Computed values

r²SCAN run on wz-GaN:Li,Ta with 4.17% Li and 4.17% Ta as percentages of all cation sites, σ = 0, Ga44Li2Ta2N48 SQS (one configuration), homogeneous P reversal, wurtzite → h-BN-like → inverted wurtzite (remark: not checked against measurements) finished: ferroelectric switching barrier = 391.3 meV per formula unit, energy of the switched state relative to the initial state, with the dopant sites unchanged = 3.0 meV per formula unit, spontaneous polarization P_s (half the switched charge along c) = 131.6 μC/cm²
DFT-LDA run on polar Pca2₁ phase of Hf0.5Zr0.5O2 with 3.12 cat.% Ba and 6.25 cat.% Ta, unstressed, one Zr15Hf14Ta2BaO64 SQS, uniform polarization inversion, SA-type oxygen displacement across the cation planes, Pbcm structure on the path (remark: not checked against measurements) finished: ferroelectric switching barrier = 128.7 meV per formula unit, energy of the switched state relative to the initial state, with the dopant sites unchanged = -0.8 meV per formula unit, spontaneous polarization P_s (half the switched charge along c) = 65.9 μC/cm²
DFT-LDA run on wurtzite GaN doped with 16.7% Cr on the cation sites, σ = 0, Ga40Cr8N48 SQS (one configuration), homogeneous P reversal, wurtzite → h-BN-like → inverted wurtzite (remark: not checked against measurements) finished: ferroelectric switching barrier = 347.4 meV per formula unit, energy of the switched state relative to the initial state, with the dopant sites unchanged = 4.4 meV per formula unit
GGA-PBEsol run on Y-doped polar orthorhombic HfO2 (Pca2₁) with Y on 6.25% of cation sites and charge-compensating vacancies on 1.56% of O sites, (111) thin film, in-plane biaxial strain 0%, one Hf30Y2O63 quasirandom supercell, homogeneous ferroelectric switching along the polar/spacer layer-exchange path (remark: not checked against measurements) finished: ferroelectric switching barrier = 60.8 meV per formula unit, energy of the switched state relative to the initial state, with the dopant sites unchanged = 16.5 meV per formula unit, spontaneous polarization P_s (half the switched charge along c) = 49.2 μC/cm²
DFT-LDA run on As-doped wurtzite Al0.75Sc0.25N (2.08% anion substitution), σ = 0, Al36Sc12N47As SQS (one configuration), homogeneous P reversal, wurtzite → h-BN-like → inverted wurtzite (remark: not checked against measurements) finished: ferroelectric switching barrier = 121.0 meV per formula unit, energy of the switched state relative to the initial state, with the dopant sites unchanged = 14.9 meV per formula unit, spontaneous polarization P_s (half the switched charge along c) = 113.0 μC/cm²
DFT-LDA run on wz-ZnO:Li,Sc with 4.17% Li and 4.17% Sc as percentages of all cation sites, unstressed, one Zn44Li2Sc2O48 SQS, +P to −P along the lowest unconstrained path located, 48 f.u. switched (remark: not checked against measurements) finished: ferroelectric switching barrier = 61.8 meV per formula unit
r2SCAN+rVV10 run on wz-AlN:Li,Si with 2.08% Li and 4.17% Si as percentages of all cation sites, unstressed, one Al45Si2LiN48 SQS, +P to −P along the lowest unconstrained path located, 48 f.u. switched (remark: not checked against measurements) finished: ferroelectric switching barrier = 87.8 meV per formula unit
r²SCAN run on Ga-doped polar orthorhombic Hf0.5Zr0.5O2 (Pca2₁) with Ga on 12.5% of cation sites and charge-compensating vacancies on 3.12% of O sites, (001) film with ε_xx = ε_yy = -2% in the film plane, one Hf14Zr14Ga4O62 SQS supercell, all polar units switched together via the tetragonal phase (remark: not checked against measurements; the tetragonal structure is distorted) finished: ferroelectric switching barrier = 99.7 meV per formula unit, energy of the switched state relative to the initial state, with the dopant sites unchanged = 74.1 meV per formula unit, spontaneous polarization P_s (half the switched charge along c) = 44.2 μC/cm²